DFT results

α-Al2O3, vacancy on the oxygen sublattice (V_O), charge -1, spin 1/2, about C1 symmetry, nucleus: Al with 3 O at 1.92 to 2.03 Å, 2.68 Å from the atom with the most spin / DFT-HSE06 (remark: this charge is never the stable one; the isotropic part lacks core polarization) / principal ²⁷Al hyperfine coupling of smallest magnitude -31.8 MHz / intermediate-magnitude principal value of the ²⁷Al hyperfine tensor -39.0 MHz / ²⁷Al principal hyperfine constant A_ii (largest in magnitude) 42.8 MHz